Ta2CrFe [Fm-3m, no. 225] by PBEsol+SOC => calculated energy gap 0.00 eV
Hf5Mn4Cu [P4/mmm, no. 123], under uniaxial strain of -1.2% in the [110] direction by SOGGA => calculated energy gap 0.00 eV
gallium(III) oxide [Pnma, no. 62], under uniaxial strain of +0.75% in the [100] direction by TPSSh => calculated energy gap 2.58 eV [measured: unstrained Ga2O3 (β, monoclinic): band gap = 4.8 eV (approximate)]
Li2NbVS4 [P-6m2] by r2SCAN0 => calculated energy gap 1.32 eV
Y4N2STe2 [C2/m, no. 12], under uniaxial strain of +0.8% in the [001] direction by HSE => calculated energy gap 1.58 eV
PbHg2ZnSe4 [R3m, no. 160] by GGA-PBEsol (remark: doubtful: the gap is so narrow that the bands may be crossed or inverted) => calculated energy gap 0.11 eV
BaSrAg2O8 [P1, no. 1] by PBEsol+U => calculated energy gap 0.75 eV
Rb3SbBr6 [Fm-3m, no. 225] by HSE06@PBE => calculated energy gap 3.59 eV